crystal  space group  method  remark  net magnetization [μ_B/atom]
copper manganite  C2/m  r2SCAN  the magnetic order is undecided  0.00
LiOsN$_{2}$  P6$_{3}$/mmc  r2SCAN  -  0.00
lithium boron nitride  P-3m1  r2SCAN  -  0.00
Ra2GdBiO6  Fm-3m  r2SCAN  the magnetic order is undecided  0.00